DFT results

compound & system & method & remark & result \\
\hline
the gas-phase ligand exchange SiH(OCH3)3 + SiH4 → SiH2(OCH3)2 + SiH3OCH3 & - & transition-state theory with Eckart tunneling on PBE0-D3(BJ)//ωB97X-D3(BJ) & not checked against measurements; part of the path wasn't followed, so the barrier may be higher & log10 of the high-pressure-limit rate constant (cm³ molecule⁻¹ s⁻¹) at 100 °C -28.5; log10 of the high-pressure-limit rate constant (cm³ molecule⁻¹ s⁻¹) at 200 °C -25.4; log10 of the high-pressure-limit rate constant (cm³ molecule⁻¹ s⁻¹) at 300 °C -23.4; log10 of the high-pressure-limit rate constant (cm³ molecule⁻¹ s⁻¹) at 400 °C -21.9 \\
C-type O$_{3}$Y$_{2}$ & vacancy on the oxygen sublattice neighboring yttrium-site hafnium, charge +1, on the Y site with 6 O at 2.25 to 2.33 Å, atom: Y with 5 O at 2.22 to 2.32 Å, 2.3 Å from the defect & r2SCAN & the vacancy's electrons may be shared out unevenly & ground-state Bader charge of Y 2.04 e; Δq$_{Bader}$(Y) relative to the pristine bulk -0.16 e \\
additional He atom in a-Ti$_{35}$Al$_{15}$N$_{50}$ & in one cell, at the highest saddle of the easiest endless path, with nearby atoms N 1.95, N 2.04, Ti 2.18, Ti 2.27, Ti 2.60 Å away, without zero-point energy & PBEsol on rescaled r2SCAN geometries & not checked against measurements; the glass itself settled at a site, which makes this unsure; for H in metallic glasses such barriers are mostly above the measured ones; a learned potential made the glass & diffusion energy barrier 2.02 eV \\
GaN & nitrogen-site oxygen neighboring gallium-site lithium, net spin 1 μB at charge 0 and 0 μB at charge -1 & DD-r2SCAN & such barriers missed their lab check, and real ones can be far lower & E$_{b}$,n (classical, CC diagram, q = 0 before capture) 0.98 eV \\